When Cr1 F7 Mn1 [No. 2] is calculated with r²SCAN+U+rVV10, the largest atomic moment is 2.42 μB, the magnetisation is 0.00 T and the lead of parallel spins over the best other order is -2 meV per magnetic atom.
We ran r²SCAN on O6 Os1 Pb2 Sc1 [No. 46] and found that its calculated band gap is 0.00 eV.